Computed values

A neutral Ta vacancy (site 1 of 2) in TaTe3 in P21/m (32-atom cell, Ta-rich) was studied in N12 (remark: doubtful: it includes the strain energy of another functional's geometry), where its E_f equals 2.52 eV.